First-principles data

| formula | system | functional | remark | mean net Bader charge on the cations of cation layer 1 [e] | mean net Bader charge on the cations of cation layer 2 [e] | mean net Bader charge on the cations of cation layer 3 [e] | mean net Bader charge on the cations of cation layer 4 [e] | mean net Bader charge on the cations of cation layer 5 [e] | mean net Bader charge on the cations of cation layer 6 [e] |
|---|---|---|---|---|---|---|---|---|---|
| orthorhombic (Pca2_1) HfO2(111) ferroelectric capacitor with Ru(0001) electrodes at zero bias | 6 cation planes thick, hcp Ru strained to fit the film, abrupt single-domain model, polarization counted from cubic fluorite, polarized from bottom to top, with one O vacancy just under cation plane 3 from the bottom (by its place in the cubic fluorite), on a site that is threefold in the bulk, one per 45 Å², neutral cell, planes counted from the interface that the polarization points away from | r2SCAN+rVV10 | not checked against measurements | 2.56 | 2.56 | 2.54 | 2.66 | 2.66 | 2.50 |